First-principles data

ωB97M-V//ωB97X-D3(BJ) run on the gas-phase dissociation MoOFCl⁺ → MoOF + Cl⁺ (remark: not checked against measurements) finished: E_diss at 0 K = 7.87 eV
ωB97M-V/SMD//B3LYP-D4 run on splitting of the silicon model compound Si(SiH3)2(OH)-SiH3 at the Si-Si bond by NH3 in water, direct mechanism with no adduct intermediate, 3 additional explicit waters, etchant concentration 1 mol/L (remark: this method missed its lab check) finished: ΔG_RC relative to isolated reactants (T = 25 °C) = 20.9 kJ mol⁻¹, Gibbs energy at 25 °C of transition state 1 (Si–N formation with Si–Si scission) with respect to the infinitely separated reactants = 117.5 kJ mol⁻¹, intermediate free energy referenced to the free reactants (bond broken, entering group bonded to the centre, 25 °C) = 105.7 kJ mol⁻¹, ΔG‡(TS2, H transfer) measured from the separated reactants at 25 °C = 106.3 kJ mol⁻¹, Gibbs energy ΔG of the post-reactive complex relative to the reactants at infinite separation (25 °C) = -34.7 kJ mol⁻¹